{"formula": "CsAgF3 perovskite", "sg": "I4/mcm", "xc": "LDA", "DOS within ~0.2 eV of EF [states/eV per atom]": 0.232}
{"formula": "Nb2Ta2AsP3", "sg": "#25", "case": "-1.2% [100] uniaxial strain", "xc": "PBEsol", "remark": "doubtful: the k-mesh, or the interpolation on it, may be too coarse", "DOS within ~0.2 eV of EF [states/eV per atom]": 0.119}